Simulation summary

With r2SCAN, we obtain for Au2Cd in Cmcm a shear modulus of 21 GPa and a Young's modulus of 60 GPa. With r2SCAN+U, we obtain for MnTa2O6 in P42/mnm a magnetic moment of 0.00 μB/atom.